Ca3Ag4 in R-3 by GGA-PBEsol -> D_calc 5.58 g/cc, formation energy with respect to competing phases 26 meV per atom, total density of states (TDOS) at E_F 0.43 per eV per atom
KScW2O8 in P-3m1 by r2SCAN+rVV10 -> D_calc 4.72 g/cc, formation energy with respect to competing phases 68 meV per atom, cohesive energy E_c 6.42 eV atom⁻¹
orthorhombic Ba1 Mn2 O3 in Immm, no. 71 by r2SCAN meta-GGA -> D_calc 5.85 g/cc, formation energy with respect to competing phases 15 meV per atom, cohesive energy E_c 5.07 eV atom⁻¹
monoclinic C3 Hf4 N1 in C2/m, no. 12 by r2SCAN meta-GGA -> D_calc 12.91 g/cc, formation energy with respect to competing phases 1 meV per atom, cohesive energy E_c 7.98 eV atom⁻¹, total density of states (TDOS) at E_F 0.15 per eV per atom
orthorhombic lithium cyanide in Pnma, no. 62 by r2SCAN meta-GGA -> D_calc 1.05 g/cc, formation energy with respect to competing phases 308 meV per atom, cohesive energy E_c 4.99 eV atom⁻¹ [lab value: density = 1.0755 g/cm³ (orthorhombic)]
monoclinic As3 Ni1 V2 in C2/m, no. 12 by r2SCAN meta-GGA -> D_calc 6.90 g/cc, formation energy with respect to competing phases 24 meV per atom, cohesive energy E_c 4.28 eV atom⁻¹, total density of states (TDOS) at E_F 0.48 per eV per atom
orthorhombic Ga1 Ge2 Mg6 in Immm, no. 71 by r2SCAN meta-GGA -> D_calc 3.07 g/cc, formation energy with respect to competing phases 31 meV per atom, cohesive energy E_c 2.58 eV atom⁻¹, total density of states (TDOS) at E_F 0.26 per eV per atom
hexagonal Na6 P4 W1 in P63mc, no. 186 by r2SCAN meta-GGA -> D_calc 2.88 g/cc, formation energy with respect to competing phases -72 meV per atom, cohesive energy E_c 3.09 eV atom⁻¹
3R-niobium diselenide by r2SCAN+rVV10 -> D_calc 6.16 g/cc, formation energy with respect to competing phases -48 meV per atom, cohesive energy E_c 5.04 eV atom⁻¹, total density of states (TDOS) at E_F 0.36 per eV per atom [lab value: NbSe2 (hexagonal, high-temperature form): density = 6.46 g/cm³]
trigonal In2 Mo1 O6 in P321, no. 150 by r2SCAN+rVV10 -> D_calc 6.43 g/cc, formation energy with respect to competing phases 20 meV per atom, cohesive energy E_c 5.13 eV atom⁻¹
B1 zirconium nitride by GGA-PBEsol -> D_calc 7.41 g/cc, formation energy with respect to competing phases -97 meV per atom, total density of states (TDOS) at E_F 0.33 per eV per atom [lab value: density = 7.09 g/cm³ (fcc)]
orthorhombic Au1 Hf1 Ni1 in Pnma, no. 62 by r2SCAN meta-GGA -> D_calc 14.81 g/cc, formation energy with respect to competing phases 85 meV per atom, cohesive energy E_c 5.30 eV atom⁻¹, total density of states (TDOS) at E_F 0.49 per eV per atom
orthorhombic S1 Sc4 Se3 in Cmmm, no. 65 by r2SCAN+rVV10 -> D_calc 4.77 g/cc, formation energy with respect to competing phases 36 meV per atom, cohesive energy E_c 5.41 eV atom⁻¹, total density of states (TDOS) at E_F 0.49 per eV per atom
MgRu4Si3 in Im-3m by r2SCAN meta-GGA -> D_calc 8.42 g/cc, formation energy with respect to competing phases 22 meV per atom, cohesive energy E_c 5.67 eV atom⁻¹, total density of states (TDOS) at E_F 0.41 per eV per atom
monoclinic Cu1 O8 P2 Sr2 in C2/m, no. 12 by r2SCAN+U -> D_calc 3.85 g/cc
orthorhombic La1 Ni2 Zn5 in Immm, no. 71 by r2SCAN meta-GGA -> D_calc 7.45 g/cc, formation energy with respect to competing phases 54 meV per atom, cohesive energy E_c 2.86 eV atom⁻¹, total density of states (TDOS) at E_F 0.52 per eV per atom
monoclinic Na4 O3 Zn1 in Cc, no. 9 by r2SCAN+U -> D_calc 2.91 g/cc, formation energy with respect to competing phases 28 meV per atom
TaNbB2 in Amm2 by r2SCAN meta-GGA -> D_calc 10.84 g/cc, formation energy with respect to competing phases -1 meV per atom, cohesive energy E_c 7.56 eV atom⁻¹, total density of states (TDOS) at E_F 0.22 per eV per atom
rhombohedral Al1 As1 Ge1 in R3m, no. 160 by r2SCAN meta-GGA -> D_calc 4.20 g/cc, formation energy with respect to competing phases 58 meV per atom, cohesive energy E_c 3.81 eV atom⁻¹
orthorhombic Co1 Mn2 in Cmcm, no. 63 by r2SCAN meta-GGA -> D_calc 7.47 g/cc, formation energy with respect to competing phases 140 meV per atom, cohesive energy E_c 3.81 eV atom⁻¹, total density of states (TDOS) at E_F 0.42 per eV per atom
rhombohedral Al3 Ti1 Y2 in R-3m, no. 166 by GGA-PBEsol -> D_calc 4.16 g/cc, formation energy with respect to competing phases -8 meV per atom, total density of states (TDOS) at E_F 0.65 per eV per atom
trigonal Ag2 Al1 In1 O4 in P-3m1, no. 164 by r2SCAN meta-GGA -> D_calc 6.82 g/cc, formation energy with respect to competing phases 96 meV per atom, cohesive energy E_c 4.50 eV atom⁻¹
Heusler Rh2MnSn in Fm-3m, no. 225 by r2SCAN meta-GGA -> D_calc 10.29 g/cc, formation energy with respect to competing phases -82 meV per atom, cohesive energy E_c 4.92 eV atom⁻¹, total density of states (TDOS) at E_F 0.28 per eV per atom
cubic germanium telluride in Fm-3m, no. 225 by r2SCAN meta-GGA -> D_calc 6.19 g/cc, cohesive energy E_c 3.07 eV atom⁻¹ [lab value: density = 6.19 g/cm³ (β, cubic); GeTe (R3m): cohesive energy = 589 kJ/mol (heats of formation)]